{"compound": "perovskite modification of GdScO₃", "system": "(111)-oriented film under -2% biaxial strain, space group P21/c, pseudocubic setting with a ≤ b ≤ c", "method": "DFT (LDA)", "remark": "not checked against measurements", "lattice constant a [Å]": 3.827, "lattice constant b [Å]": 3.915, "lattice constant c [Å]": 3.915, "volume per formula unit [Å³]": 58.57, "mean bond angle at the anions that join octahedra [degrees]": 141.2, "largest deviation of a cell angle from 90° [degrees]": 2.6}
{"compound": "α-Al2O3", "space_group": "R-3c", "system": "Cl on O's site next to Si on Al's site, charge +1, spin 1/2, about C1 symmetry, nucleus: Al with 5 O at 1.78 to 2.01 Å and 1 Cl at 2.12 Å, 4.1 Å from the atom with the most spin", "method": "PBEsol on HSE06 geometries", "remark": "this charge is never the stable one; the isotropic part lacks core polarization", "isotropic ²⁷Al hyperfine coupling a [MHz]": 26.1, "axial ²⁷Al hyperfine coupling b (A∥ = a + 2b) [MHz]": 1.52}
{"compound": "amorphous In-Ga-Zn oxide (In:Ga:Zn = 3:2:1)", "system": "Ga atom (neighbours O at 1.83, 1.86 and 1.91 Å; H at 1.60 Å; nearest metal In at 2.94 Å; 1.6 Å from the defect) at an O vacancy with one H 2.0 Å away (charge -1; as H on metal; the missing O was bonded to 3 In and 1 Ga; the metals nearest to the vacant site are Ga at 1.8 Å, In at 1.8 Å, In at 2.2 Å, In at 2.4 Å and Ga at 3.8 Å)", "method": "DFT-r2SCAN", "remark": "not checked against measurements; a learned potential made the glass; it may ionize in a larger cell; metals trap two of the electrons, and in HSE06 such forms are almost never as stable as charge +1; without the cell's charged background, about 0.2 eV higher per unit of positive charge; with the core hole its sign may differ", "initial-state Ga 1s binding-energy shift (relative to its element's mean in the defect-free film) [eV]": 0.07, "initial-state Ga 1s binding-energy shift (relative to the same atom without the defect) [eV]": 0.10}
{"compound": "β-Ga2O3", "space_group": "C2/m", "system": "Be on Ga's site next to Cl on O's site, charge +1, spin 1/2, on the Ga site with 4 O at a mean 1.84 Å and the O site with 3 Ga at a mean 1.91 Å, about C1 symmetry, nucleus: Ga with 6 O at 1.91 to 2.10 Å, 2.1 Å from the atom with the most spin", "method": "DFT-HSE06", "remark": "the isotropic part lacks core polarization", "isotropic ⁶⁹Ga hyperfine coupling a [MHz]": -33.0, "axial ⁶⁹Ga hyperfine coupling b (A∥ = a + 2b) [MHz]": -0.40}
{"compound": "surface reaction CH₃C(CH)NCCHN_ads → CH₂C(CH)NCCHN_ads + H_ads on CoSi₂(110), Co/Si termination", "method": "harmonic transition-state theory on rev-vdW-DF2", "remark": "this method missed its lab check on barriers", "log10 of the forward rate constant in s⁻¹ (200 °C)": 3.9, "log10 of the forward rate constant in s⁻¹ (300 °C)": 5.3, "log10 of the forward rate constant in s⁻¹ (400 °C)": 6.3, "log10 of the backward rate constant in s⁻¹ (300 °C, per site at unit coverages)": 9.6}
{"compound": "Si₀.₅Ge₀.₅(100)-(2×1) with one Cl per dimer atom", "system": "etch step (*Ge)(*Si)SiCl2 + Cl(g) → (*Ge)SiCl3 + *Si• (Cl• breaking the Si-Si back bond; once the site has reacted with 1 Cl2), lateral cell area of 1.22 nm²", "method": "HSE06-D3(BJ)//r2SCAN+rVV10", "remark": "not checked against measurements; includes the strain of a crowded layer; one random arrangement of the alloy; the path was followed in a higher electronic state; without the halogen atom's spin-orbit coupling", "reaction energy (from the separated reactants to the product) [eV]": -2.52}
{"compound": "single He atom inserted into amorphous Ta₄N₅", "system": "averaged over supercells, no ZPE correction", "method": "DFT-r2SCAN", "remark": "not checked against measurements; a cell of the glass isn't fully settled; a learned potential made the glass", "solution energy at the most stable site (per atom, from He gas) [eV]": 0.72}
{"compound": "W(CO)₆ on the clean rutile SnO₂(110) surface", "system": "molecular adsorption, coverage 0.78 nm⁻²", "method": "r2SCAN+rVV10", "shortest bond from adsorbate O to surface Sn [Å]": 2.46, "largest change in W-C bond length on adsorption [Å]": -0.046, "largest change in C-O bond length on adsorption [Å]": 0.017}
{"compound": "amorphous InGaZnO₄ with 6.9 OH/nm²", "system": "band of the Ga-O stretch of OH bonded to Ga (one mode per cell) at the reacting site after the step O-SiH2(NHtBu)* + H2O → O-SiH2(OH)* + tBuNH2 (earlier: SiH2(NHtBu)2 binds at O-H and loses NHtBu as tBuNH2), lateral cell size 1.2 nm²", "method": "r2SCAN+rVV10", "remark": "such values missed their lab check in r2SCAN+rVV10; one small patch, and a learned potential made the glass; the product may have lower forms", "harmonic wavenumber [cm-1]": 629}
{"compound": "amorphous In-Zn oxide (In:Zn = 1:5)", "system": "Zn atom (bonded to 4 O at 1.94 to 2.08 Å), defect-free, quenched sample 5", "method": "r2SCAN with semicore states", "remark": "such values missed their lab check; a learned potential made the glass; the sign means little, as η is near 1", "quadrupole coupling C_Q of ⁶⁷Zn [MHz]": -16.9}
{"compound": "gaseous WOS", "system": "name: oxosulfidotungsten", "method": "G0W0@ωB97X-D3(BJ)//ωB97X-D3(BJ)", "remark": "not checked against measurements; a ground state's spin is unsure; spin-contaminated", "binding energy of occupied level 7 (counted from the highest, with levels of like energy grouped) [eV]": 20.8, "binding energy of occupied level 8 (counted from the highest, with levels of like energy grouped) [eV]": 28.4}
{"compound": "amorphous In-Ga oxide (In:Ga = 1:5)", "system": "O atom (bonded to 1 In and 2 Ga; 3.22 Å from the defect) at interstitial H (charge +1; as a hydroxyl; nearest metals Ga at 2.4 Å, Ga at 2.5 Å, Ga at 2.6 Å, In at 2.8 Å and Ga at 2.8 Å)", "method": "DFT-r2SCAN", "remark": "such values missed their lab check; a learned potential made the glass", "quadrupole coupling C_Q of ¹⁷O [MHz]": 5.19, "field-gradient asymmetry η": 0.65}